Q: What does GGA-PBEsol give for rocksalt-structured GaN with 8.33% of its cation sites taken by Li and 8.33% by Ta (zero stress, one Ga₄₀Li₄Ta₄N₄₈ special quasirandom structure (SQS)) (remark: not checked against measurements)?
A: The lattice parameter a is 4.249 Å.

Q: What does r2SCAN ΔSCF on r2SCAN+rVV10 geometries give for a C atom (bonded to H and 2 C, and to 2 Ru of the surface) of intact adsorbed ZrCp(NMe2)3 on bare Ru(0001) slab (surface coverage 0.99 nm⁻²) (remark: its lab check passed, but had no case like this; partly dissociated, with a bond stretched by over 18%)?
A: The binding energy of the C 1s photoemission line (zero at the Fermi level, calibrated using one measured line) is 284.36 eV.

Task: estimate the LAK on r2SCAN geometries result for an O atom (bonded to 2 In and 1 Ga at 1.95 to 2.18 Å) in amorphous indium gallium oxide with an atomic In:Ga ratio of 1:1 (quenched sample no. 5, free of defects) (remark: such values missed their lab check; a learned potential made the glass).
Answer: ¹⁷O quadrupole coupling C_Q (eQV_zz/h) 1.73 MHz

Task: estimate the HSE06-D3(BJ)//r2SCAN+rVV10 with a CCSD(T) cluster correction result for the etch step (*NH)SiF3 + HF(g) + H2O(g) → *NH2 + H2O(g) + SiF4(g) (HF breaking the last Si-N back bond, with H2O as the proton's relay) on α-cristobalite SiO₂(101) at a single-silanol coverage of 4.9 groups/nm² (1.63 nm² surface cell) (remark: r2SCAN+rVV10 missed its lab check on barriers; a lower path may exist; the reference surface relaxed to a lower form).
Answer: TS energy relative to isolated reactants 0.00 eV